{"compound": "Al₉Ag₂Cu₄", "space_group": "C2/m", "method": "AM05", "electronic density of states near the Fermi level (within about 0.4 eV) [states/eV per atom]": 0.320}
{"compound": "W₂Al₂O₇", "space_group": "C2/m", "method": "DFT (PBEsol)", "electronic density of states near the Fermi level (within about 0.4 eV) [states/eV per atom]": 0.239}
{"compound": "Ga₂Ca₅P₄", "space_group": "Cmce", "system": "at 8 GPa", "method": "DFT (r2SCAN)", "electronic density of states near the Fermi level (within about 0.4 eV) [states/eV per atom]": 0.170}
{"compound": "Ti₂HfTe₆", "space_group": "P3̄1m", "system": "P3̄1m configuration, 67% heteroatomic pairs", "method": "rev-vdW-DF2", "electronic density of states near the Fermi level (within about 0.4 eV) [states/eV per atom]": 0.508}
{"compound": "Pt₅V₃", "space_group": "Cmmm", "method": "hybrid DFT (HSE06)", "electronic density of states near the Fermi level (within about 0.4 eV) [states/eV per atom]": 0.680}
{"compound": "LiVS2", "space_group": "C2/m", "method": "LDA (VWN)", "electronic density of states near the Fermi level (within about 0.4 eV) [states/eV per atom]": 0.577, "largest single-site spin moment (m_max) [Bohr magnetons]": 0.660}
{"compound": "Ga₂V₇O₆", "space_group": "C2/m", "system": "in the unit cell of Ti₇Ga₂O₆", "method": "hybrid DFT (HSE06)", "electronic density of states near the Fermi level (within about 0.4 eV) [states/eV per atom]": 0.153, "spin polarisation of the electronic states near the Fermi level [%]": 21.91, "largest single-site spin moment (m_max) [Bohr magnetons]": 1.782}
{"compound": "Pb₃U", "space_group": "P4/mmm", "method": "WC", "electronic density of states near the Fermi level (within about 0.4 eV) [states/eV per atom]": 1.861, "largest single-site spin moment (m_max) [Bohr magnetons]": 2.306, "experiment": "Pb3U (AuCu3 type, Pm-3m): ordered moment = 1.7 μB (for U, neutron diffraction or Mössbauer)"}
{"compound": "GaAl₂Cr₆B₆", "space_group": "C2/m", "system": "biaxial ε∥ = +2%, (100) plane", "method": "DFT (r2SCAN)", "electronic density of states near the Fermi level (within about 0.4 eV) [states/eV per atom]": 0.618, "strain energy per atom [meV/atom]": 12.14, "mean in-plane normal stress in the tension-positive convention [GPa]": 10.08}
{"compound": "ScMnGe", "space_group": "Pnma", "method": "hybrid DFT (HSE06)", "remark": "not the ground state", "electronic density of states near the Fermi level (within about 0.4 eV) [states/eV per atom]": 0.363, "spin polarisation of the electronic states near the Fermi level [%]": -67.24, "largest single-site spin moment (m_max) [Bohr magnetons]": 4.189, "total-energy difference E − E_P6̄2m [meV/atom]": 2.26}
{"compound": "AgNiBa₄O₈", "space_group": "Cmmm", "system": "uniaxially strained by +2% along [100]", "method": "DFT (PBEsol)", "electronic density of states near the Fermi level (within about 0.4 eV) [states/eV per atom]": 0.762, "spin polarisation of the electronic states near the Fermi level [%]": -19.75, "largest single-site spin moment (m_max) [Bohr magnetons]": 0.292, "strain energy per atom [meV/atom]": 2.266, "uniaxial stress (tension positive) [GPa]": 2.578}
{"compound": "LiGe₆", "space_group": "Cmcm", "method": "hybrid DFT (HSE06)", "electronic density of states near the Fermi level (within about 0.4 eV) [states/eV per atom]": 0.264}
{"compound": "GaHfZrC", "space_group": "P3m1", "method": "DFT (r2SCAN)", "electronic density of states near the Fermi level (within about 0.4 eV) [states/eV per atom]": 0.322}
{"compound": "Co₂TiZr₂Si₃", "space_group": "Cmc2₁", "system": "biaxially strained by +2% in the (001) plane, cell otherwise fixed", "method": "BEEF-vdW", "electronic density of states near the Fermi level (within about 0.4 eV) [states/eV per atom]": 0.823}
{"compound": "In₂Sr₃O₄Te₂", "space_group": "R3̄m", "system": "at 4.5 GPa", "method": "r2SCAN+D3(BJ)", "remark": "doubtful: it relaxed to a cell whose proportions differ from the given one's by over 8%", "electronic density of states near the Fermi level (within about 0.4 eV) [states/eV per atom]": 0.225}
{"compound": "Ti₃C₂As", "space_group": "P6₃/mmc", "system": "biaxial ε∥ = -1%, (101̄0) plane", "method": "DFT (r2SCAN)", "electronic density of states near the Fermi level (within about 0.4 eV) [states/eV per atom]": 0.403, "strain energy per atom [meV/atom]": 2.097, "mean in-plane normal stress in the tension-positive convention [GPa]": -3.075}
{"compound": "C₁₂H₁₂Br₄CuN₂", "space_group": "P1̄", "method": "PBEsol+D3(BJ)", "remark": "doubtful: a missing or small moment may come from starting with too little spin, or none", "electronic density of states near the Fermi level (within about 0.4 eV) [states/eV per atom]": 0.092}
{"compound": "Mo2InGaO8", "space_group": "Imm2", "method": "DFT (PBEsol)", "electronic density of states near the Fermi level (within about 0.4 eV) [states/eV per atom]": 0.386, "spin polarisation of the electronic states near the Fermi level [%]": 37.24, "largest single-site spin moment (m_max) [Bohr magnetons]": 0.945}
{"compound": "CuClI", "space_group": "P1̄", "system": "P1̄ configuration, 54% heteroatomic pairs", "method": "LDA+U", "electronic density of states near the Fermi level (within about 0.4 eV) [states/eV per atom]": 0.479}
{"compound": "AlMoVGe₃", "space_group": "Cm", "system": "in the unit cell of VMoSiGe₃", "method": "r2SCAN+SOC", "electronic density of states near the Fermi level (within about 0.4 eV) [states/eV per atom]": 0.459}
{"compound": "VCo₆Si₄", "space_group": "P6̄m2", "method": "BEEF-vdW", "electronic density of states near the Fermi level (within about 0.4 eV) [states/eV per atom]": 0.947, "spin polarisation of the electronic states near the Fermi level [%]": 24.79, "largest single-site spin moment (m_max) [Bohr magnetons]": 1.043}
{"compound": "Ti2AsPSe8", "space_group": "C2/m", "method": "HSE06+D3(BJ)", "electronic density of states near the Fermi level (within about 0.4 eV) [states/eV per atom]": 0.272}
{"compound": "In₃Lu", "space_group": "Pm3̄m", "system": "in the unit cell of NpIn₃", "method": "DFT (r2SCAN)", "electronic density of states near the Fermi level (within about 0.4 eV) [states/eV per atom]": 0.434, "Hill-averaged shear modulus GH [GPa]": 22.54, "Hill-averaged Young's modulus [GPa]": 58.79, "stiffness matrix element C11 [GPa]": 79.94, "stiffness matrix element C12 [GPa]": 34.99, "stiffness matrix element C44 [GPa]": 22.59}
{"compound": "ordered Sn₀.₅₆₂₅Si₀.₄₃₇₅", "space_group": "P3m1", "method": "DFT (PBEsol)", "electronic density of states near the Fermi level (within about 0.4 eV) [states/eV per atom]": 0.183}